Compound, Symmetry, Method, Result
CHLiO2, C2/c, r2SCAN+rVV10, number of 1s electrons per hydrogen atom in filled states 0.8; DOS-weighted average of E − E_VBM over occupied H 1s states -4.73 eV; number of 2p electrons per carbon atom in filled states 2.0; DOS-weighted average of E − E_VBM over occupied C 2p states -5.27 eV; number of 2p electrons per oxygen atom in filled states 4.8; DOS-weighted average of E − E_VBM over occupied O 2p states -2.38 eV
Ca5Bi3O12, P-62m, r²SCAN, number of 6s electrons per bismuth atom in filled states 1.1; Bi 6s-band center vs. EF (occupied states) -10.59 eV; number of 6p electrons per bismuth atom in filled states 1.2; Bi 6p-band center vs. EF (occupied states) -5.84 eV; number of 2p electrons per oxygen atom in filled states 5.1; O 2p-band center vs. EF (occupied states) -3.91 eV